According to optB88-vdW//r²SCAN+rVV10, the reaction Mo(PhEt)2 → Mo(PhEt)* + PhEt (Mo(PhEt)2 = bis(ethylbenzene)molybdenum) on amorphous HfO2 with 6.7 OH/nm² (1.19 nm² periodic slab model) (remark: not checked against measurements; one patch of a glass that a learned potential made) has a ΔE, separated reactants → adsorbed products of -0.31 eV, a reaction energy between isolated reactants and isolated products of 0.56 eV and a desorption energy of the gaseous by-product of 0.86 eV.
According to rev-vdW-DF2//r²SCAN+rVV10, the reaction [C2H3O2]* + MoO2Cl2 → Cl* + [C2H3O2]MoO2Cl* at a full inhibitor layer of acetic acid (bound by AcOH → C2H3O2* + ½ H2; 7.2 per nm²) on bare Pt(111) (1.67 nm² cell) (remark: not checked against measurements; a product has no bond to the surface, and might desorb) has a ΔE, separated reactants → adsorbed products of -0.45 eV.
According to optB88-vdW//r²SCAN+rVV10, the reaction Hf(NMe2)4 → Hf(NMe2)3* + NMe2* (Hf(NMe2)4 = tetrakis(dimethylamido)hafnium) at a full inhibitor layer of benzenethiol (bound by PhSH → C6H5S* + ½ H2; 1.9 per nm²) on clean Ru(0001) (1.57 nm² periodic slab model) (remark: not checked against measurements; the inhibitors move aside, over an unknown barrier) has a ΔE, separated reactants → adsorbed products of -0.15 eV.
At the r²SCAN+rVV10 level, the reaction [C4H9S]* + AlH3(NMe3) → H* + [C4H9S]AlH2(NMe3) (AlH3(NMe3) = trihydrido(trimethylamine)aluminium) at a full inhibitor layer of butanethiol (bound by BuSH → C4H9S* + ½ H2; 6.1 per nm²), less one molecule per cell, on clean Cu(111) (1.48 nm² periodic slab model) (remark: not checked against measurements) shows a ΔE, separated reactants → adsorbed products of -1.24 eV and a reaction energy between isolated reactants and isolated products of 0.64 eV.
According to rev-vdW-DF2//r²SCAN+rVV10, the reaction [C8H17O3P]H* + RuO4 → [C8H17O3P]RuO3(OH)* at a full inhibitor layer of octylphosphonic acid (bound by OctPO3H2 → PC8H18O3* + ½ H2; 5.0 per nm²) on bare TiN(100) (1.78 nm² cell) (remark: not checked against measurements; its electronic state is in doubt) has a ΔE, separated reactants → adsorbed products of -3.51 eV.
At the HSE06-D3(BJ)//r²SCAN+rVV10 level, the reaction Si-H* + MoCl5 → Si-Cl* + MoHCl4 on Si(100)-(2×1), with one NH2 and one H on each dimer, and every NH2 on the same side of the row (1.18 nm² cell) (remark: not checked against measurements) shows a ΔE, separated reactants → adsorbed products of -1.21 eV, a reaction energy between isolated reactants and isolated products of -0.47 eV and a desorption energy of the gaseous by-product of 0.74 eV.
According to rev-vdW-DF2//r²SCAN+rVV10, the reaction [C4H9S]* + Ru(tmm)(CO)3 → [C4H9S]Ru(tmm)(CO)2* + CO (Ru(tmm)(CO)3 = tricarbonyl(trimethylenemethane)ruthenium) at a full inhibitor layer of butanethiol (bound by BuSH → C4H9S* + H*; 0.7 per nm²) on dehydrated a-SiO2 (1.4 free OH nm⁻², strained and exposed Si) (1.45 nm² periodic slab model) (remark: not checked against measurements; one patch of a glass that a learned potential made; the slab has a lower form) has a ΔE, separated reactants → adsorbed products of 0.36 eV and a reaction energy between isolated reactants and isolated products of 0.55 eV.
According to ωB97M-V//r²SCAN+rVV10, the reaction [C6H6N]H* + Ru(EtCp)2 → [C6H6N]Ru(EtCp)* + EtCpH (Ru(EtCp)2 = bis(ethylcyclopentadienyl)ruthenium) at a full inhibitor layer of aniline (bound by aniline → aniline*; 0.9 per nm²) on amorphous Al2O3 with a surface F density of 7.2 nm⁻² (1.11 nm² periodic slab model) (remark: not checked against measurements; one patch of a glass that a learned potential made; the slab has a lower form) has a ΔE, separated reactants → adsorbed products of 0.71 eV.
At the r²SCAN+rVV10 level, the reaction C8H17S* + H2O → OctSH + OH* at a full inhibitor layer of 1-octanethiol (bound by OctSH → C8H17S* + ½ H2; 6.1 per nm²) on clean W(110) (1.48 nm² periodic slab model) (remark: this method missed its lab check on layers' densities and losses) shows a ΔE, separated reactants → adsorbed products of 0.93 eV, a reaction energy between isolated reactants and isolated products of 2.23 eV, an overall reaction energy, separated reactants to separated products (annealed surface) of 2.09 eV and a desorption energy of the gaseous by-product of 1.30 eV.
At the HSE06-D3(BJ)//r²SCAN+rVV10 level, the reaction Hf(NMe2)4 → Hf(NMe2)3* + NMe2* (Hf(NMe2)4 = tetrakis(dimethylamido)hafnium) at a full inhibitor layer of pyridine (bound by pyridine → C5H4N* + H*; 2.0 per nm²) on a-MoO3 surface (4.1 OH nm⁻²) representing the native oxide of molybdenum (1.46 nm² periodic slab model) (remark: not checked against measurements; a structure isn't fully relaxed; a surface atom is drawn up, over an unknown barrier; its electronic state is in doubt; one patch of a glass that a learned potential made) shows a ΔE, separated reactants → adsorbed products of -1.21 eV.
According to optB88-vdW//r²SCAN+rVV10, the reaction C8H17S* + H2 → OctSH + H* at a full inhibitor layer of 1-octanethiol (bound by OctSH → C8H17S* + ½ H2; 5.9 per nm²) on bare Mo(110) (1.54 nm² cell) (remark: r2SCAN+rVV10 missed its lab check on layers' densities and losses) has a ΔE, separated reactants → adsorbed products of 0.28 eV, a reaction energy between isolated reactants and isolated products of 3.13 eV and a desorption energy of the gaseous by-product of 2.85 eV.